First-principles data

Task: estimate the r2SCAN+rVV10 result for a Si dangling bond back-bonded to three Si atoms near the HfO2/Si(001) interface (0.7 Å into the Si from interface 2, the lower (001) face of Si against HfO2, total charge 0, reaction: Si-F + H2O → Si-OH + HF) (remark: one path at one site in one model; an end point may not be fully relaxed; more than one step, with one saddle converged; not checked against measurements).
Answer: transition-state energy ETS referenced to the isolated neutral passivated dangling bond and H2O(g) -0.19 eV